Computed values

SnSi4C5 (space group R3m), at 3 GPa by PET-MAD-S 1.6 (machine-learned potential) => volume per atom 11.3 Å³/atom
cubic GeSiO4 (space group F-43m) by MS2 => volume per atom 19.2 Å³/atom